Simulation summary

Within r²SCAN, a Ta_W center in W (Pm-3n, #223) (lowest-energy inequivalent site) (remark: not checked against measurements) is found to have a Ta defect formation energy (reference: elemental bulk Ta) of -0.30 eV.